formula  symmetry  method  calculated E_gap [eV]
Ca₃Ge₂As₄  No. 14  DFT-HSE06  1.22
NpPb₂Cs₃S₆  No. 12  DFT-HSE06  1.47
RhCuCsBr₆  No. 5  DFT-HSE06  1.80
Ce4O3Cl4  Pmm2  DFT-HSE06  1.18
Fr2RbHg2F7  I4/mmm  DFT-HSE06  3.01
NaGeAsO₅  No. 15  DFT-HSE06  3.85
C18H26K2N2O4S4  P-1  r2SCAN+rVV10  2.98
KIn2TiBr6  P-1  DFT-HSE06  2.18
pyrite-type NiSe₂  No. 205  DFT-HSE06  1.60
SrRh2Sn2  I4/mmm  DFT-HSE06  0.00
C₇H₈O₂S  No. 2  DFT-HSE06  3.55
C9H11NO3S  P-1  DFT-HSE06  3.23
Cs2RbTl3Br6  C2/m  DFT-HSE06  4.04
Sc₂Se  No. 12  DFT-r2SCAN  0.00
Hg₃OCl₂  No. 2  DFT-HSE06  2.97
RhKP  No. 129  r2SCAN+rVV10  0.00
C₂H₁₁N₂O₄P  No. 14  r2SCAN+rVV10  5.56
Ni8RuS8  Fm-3m  DFT-HSE06  0.00
V₅MnMgO₁₂  No. 1  DFT-HSE06  1.79
PbGaF5  I4/m  DFT-HSE06  6.37
ZnBiO₂Cl  No. 11  DFT-HSE06  4.62
(N₂H₅)₂(C₂N₈)  No. 2  DFT-HSE06  5.50
PuCuCs₂Br₆  No. 12  DFT-HSE06  3.04
MgAcGeI  No. 166  DFT-HSE06  1.34
CoRhPt2  P4mm  DFT-r2SCAN  0.00
CuMg6ZnO8  P4/mmm  DFT-HSE06  0.79
Fr2Li2CoO4  P-1  r2SCAN+U  1.95
SnNa₈P₄  No. 227  DFT-HSE06  1.32
HfLi₂Rb₂Se₄  No. 12  DFT-HSE06  1.87
Fr₃H₂Cl  No. 164  DFT-HSE06  3.30
Hf3VS8  C2/m  DFT-HSE06  0.70
SnTi₃O  No. 221  DFT-r2SCAN  0.00